{"compound": "monoclinic Ca8RhZn2", "space_group": "C2/m, #12", "method": "r2SCAN", "colour CIELAB (L*)": 80, "colour CIELAB (a*)": 0.00, "colour CIELAB (b*)": 4, "colour CIELAB (C*)": 4}
{"compound": "SrAu5Al3", "space_group": "Cmcm", "method": "r2SCAN", "colour CIELAB (L*)": 85, "colour CIELAB (a*)": -1, "colour CIELAB (b*)": 9, "colour CIELAB (C*)": 9}
{"compound": "cubic V3RhN", "space_group": "Pm-3m, #221", "method": "r2SCAN", "colour CIELAB (L*)": 81, "colour CIELAB (a*)": 3, "colour CIELAB (b*)": -1, "colour CIELAB (C*)": 3}
{"compound": "Nb3CoAl3Si2", "space_group": "P-62m", "method": "r2SCAN", "colour CIELAB (L*)": 80, "colour CIELAB (a*)": 2, "colour CIELAB (b*)": 11, "colour CIELAB (C*)": 11}
{"compound": "orthorhombic MnPt5", "space_group": "Cmmm, #65", "method": "r2SCAN", "colour CIELAB (L*)": 85, "colour CIELAB (a*)": 0.00, "colour CIELAB (b*)": 2, "colour CIELAB (C*)": 2}
{"compound": "monoclinic Y3AuGe3", "space_group": "C2/m, #12", "method": "r2SCAN", "colour CIELAB (L*)": 75, "colour CIELAB (a*)": -2, "colour CIELAB (b*)": 0.00, "colour CIELAB (C*)": 2}
{"compound": "orthorhombic LaAu3In", "space_group": "Cmcm, #63", "method": "r2SCAN", "colour CIELAB (L*)": 84, "colour CIELAB (a*)": 2, "colour CIELAB (b*)": 6, "colour CIELAB (C*)": 6}
{"compound": "hexagonal UCo3B2", "space_group": "P6/mmm, #191", "method": "r2SCAN", "colour CIELAB (L*)": 80, "colour CIELAB (a*)": 1, "colour CIELAB (b*)": 0.00, "colour CIELAB (C*)": 1}
{"compound": "SrLa2Ni2", "space_group": "P4/mbm", "method": "r2SCAN", "colour CIELAB (L*)": 80, "colour CIELAB (a*)": 0.00, "colour CIELAB (b*)": 3, "colour CIELAB (C*)": 3}
{"compound": "rhombohedral GdNiO3", "space_group": "R-3c, #167", "method": "r2SCAN+U", "colour CIELAB (L*)": 51, "colour CIELAB (a*)": 6, "colour CIELAB (b*)": 17, "colour CIELAB (C*)": 18}
{"compound": "AlB2-type VB2", "method": "r2SCAN", "colour CIELAB (L*)": 75, "colour CIELAB (a*)": 8, "colour CIELAB (b*)": 1, "colour CIELAB (C*)": 8}
{"compound": "tetragonal Sr2MgAg3In4", "space_group": "P-4m2, #115", "method": "r2SCAN", "colour CIELAB (L*)": 85, "colour CIELAB (a*)": 5, "colour CIELAB (b*)": 19, "colour CIELAB (C*)": 20}
{"compound": "SrLaIr2Ga2", "space_group": "P-3m1", "method": "r2SCAN", "colour CIELAB (L*)": 79, "colour CIELAB (a*)": -1, "colour CIELAB (b*)": 5, "colour CIELAB (C*)": 5}
{"compound": "hexagonal Mn3Fe3Ge2", "space_group": "P-6m2, #187", "method": "r2SCAN", "colour CIELAB (L*)": 78, "colour CIELAB (a*)": 0.00, "colour CIELAB (b*)": 5, "colour CIELAB (C*)": 5}
{"compound": "HfZr2C2", "space_group": "Immm", "method": "r2SCAN", "colour CIELAB (L*)": 71, "colour CIELAB (a*)": 5, "colour CIELAB (b*)": 7, "colour CIELAB (C*)": 9}
{"compound": "Sr3Cu2Au4", "space_group": "C2/m", "method": "r2SCAN", "colour CIELAB (L*)": 74, "colour CIELAB (a*)": 3, "colour CIELAB (b*)": 3, "colour CIELAB (C*)": 4}
{"compound": "orthorhombic Sc3Pd4P4", "space_group": "Immm, #71", "method": "r2SCAN", "colour CIELAB (L*)": 74, "colour CIELAB (a*)": 1, "colour CIELAB (b*)": 1, "colour CIELAB (C*)": 2}
{"compound": "hexagonal CaAg3In2", "space_group": "P6_3/mmc, #194", "method": "r2SCAN", "colour CIELAB (L*)": 87, "colour CIELAB (a*)": -1, "colour CIELAB (b*)": -3, "colour CIELAB (C*)": 3}
{"compound": "tetragonal TiMn4Al3", "space_group": "P4/mmm, #123", "method": "r2SCAN", "colour CIELAB (L*)": 76, "colour CIELAB (a*)": 0.00, "colour CIELAB (b*)": 4, "colour CIELAB (C*)": 4}
{"compound": "cubic RhIrZnIn", "space_group": "F-43m, #216", "method": "r2SCAN", "colour CIELAB (L*)": 77, "colour CIELAB (a*)": -2, "colour CIELAB (b*)": 2, "colour CIELAB (C*)": 3}
{"compound": "orthorhombic Ag2Br2F", "space_group": "Pnma, #62", "method": "r2SCAN", "colour CIELAB (L*)": 53, "colour CIELAB (a*)": 9, "colour CIELAB (b*)": 44, "colour CIELAB (C*)": 45}
{"compound": "tetragonal ordered NbW0.25Mo0.75", "space_group": "P4/mmm, #123", "method": "r2SCAN", "colour CIELAB (L*)": 79, "colour CIELAB (a*)": 3, "colour CIELAB (b*)": -2, "colour CIELAB (C*)": 3}
{"compound": "La2SnTe", "space_group": "R-3m", "method": "r2SCAN+rVV10", "colour CIELAB (L*)": 67, "colour CIELAB (a*)": 0.00, "colour CIELAB (b*)": 1, "colour CIELAB (C*)": 1}
{"compound": "hexagonal MnPdAs", "space_group": "P-62m, #189", "method": "r2SCAN", "colour CIELAB (L*)": 74, "colour CIELAB (a*)": 4, "colour CIELAB (b*)": 5, "colour CIELAB (C*)": 6}
{"compound": "orthorhombic SrAg", "space_group": "Pnma, #62", "method": "r2SCAN", "colour CIELAB (L*)": 82, "colour CIELAB (a*)": 5, "colour CIELAB (b*)": 0.00, "colour CIELAB (C*)": 5}
{"compound": "tetragonal MgZr3", "space_group": "I4/mmm, #139", "method": "r2SCAN", "colour CIELAB (L*)": 81, "colour CIELAB (a*)": -2, "colour CIELAB (b*)": 3, "colour CIELAB (C*)": 4}
{"compound": "HfTe", "space_group": "P4/nmm", "method": "r2SCAN+rVV10", "colour CIELAB (L*)": 71, "colour CIELAB (a*)": -3, "colour CIELAB (b*)": 1, "colour CIELAB (C*)": 3}
{"compound": "rhombohedral CoAuGe2", "space_group": "R-3m, #166", "method": "r2SCAN", "colour CIELAB (L*)": 78, "colour CIELAB (a*)": -1, "colour CIELAB (b*)": -1, "colour CIELAB (C*)": 2}
{"compound": "hexagonal TcIr", "space_group": "P-6m2, #187", "method": "r2SCAN", "colour CIELAB (L*)": 87, "colour CIELAB (a*)": -3, "colour CIELAB (b*)": 1, "colour CIELAB (C*)": 3}
{"compound": "monoclinic Tl3In2Br6", "space_group": "C2/m, #12", "method": "r2SCAN+rVV10", "colour CIELAB (L*)": 51, "colour CIELAB (a*)": 3, "colour CIELAB (b*)": -1, "colour CIELAB (C*)": 3}
{"compound": "Pt6Zn5Ga", "space_group": "Immm", "method": "r2SCAN", "colour CIELAB (L*)": 79, "colour CIELAB (a*)": 1, "colour CIELAB (b*)": 5, "colour CIELAB (C*)": 5}
{"compound": "tetragonal Ag3As", "space_group": "I4/mmm, #139", "method": "r2SCAN", "colour CIELAB (L*)": 79, "colour CIELAB (a*)": -2, "colour CIELAB (b*)": -3, "colour CIELAB (C*)": 4}